Calculated properties

Antimony diffusion by exchange with a vacancy in Pd2Si (space group P-62m) (Pd-site substitutional–vacancy pair, vacancy also on the Pd site) was studied in DFT-r2SCAN, where its QTAIM charge of Sb in the ground-state configuration equals 0.37 e, its μ(Sb) in the lowest-energy state equals 0 μ_B, its relaxation volume Ω_rel of the lowest-energy state equals 10.0 Å3, its minimum Sb-Pd distance in the ground state equals 2.61 Å and its minimum Sb-Si distance in the ground state equals 2.87 Å.
One excess Sb atom in NbN (space group P-6m2) (N-site kick-out, with the displaced N kept in the cell) was studied in DFT-r2SCAN, where its Sb Bader charge equals -0.64 e, its local magnetic moment on Sb equals 0 μ_B, its V_rel equals 33.2 Å3, its minimum Sb-Nb distance equals 2.46 Å and its minimum Sb-N distance equals 2.95 Å.
Antimony diffusion by exchange with a vacancy in TiAl3 (space group I4/mmm) (Al-site substitutional–vacancy pair, vacancy also on the Al site) was studied in DFT-r2SCAN, where its QTAIM charge of Sb in the ground-state configuration equals -1.68 e, its μ(Sb) in the lowest-energy state equals 0 μ_B, its relaxation volume Ω_rel of the lowest-energy state equals 3.7 Å3, its minimum Sb-Al distance in the ground state equals 2.77 Å and its minimum Sb-Ti distance in the ground state equals 2.84 Å.